monoclinic HfO2, Ti dopant on a Hf site next to an interstitial N atom (Ti(Hf)–N(i)), M_tot = 1 μ_B at q = -2, M_tot = 0 μ_B at q = -3, metastable state at q = -2; hybrid DFT (HSE06) (remark: one charge is never the lowest (negative U); the same atoms are lower as another defect; such values missed their lab check); relaxation energy (charge -2, from the geometry of charge -3): 1.82 eV; Huang Rhys factor (charge -2, from the geometry of charge -3): 73; effective phonon energy (charge -2, along the -2/-3 configuration coordinate): 22 meV; relaxation energy (charge -3, from the geometry of charge -2): 1.63 eV; Huang Rhys factor (charge -3, from the geometry of charge -2): 64; effective phonon energy (charge -3, along the -2/-3 configuration coordinate): 22 meV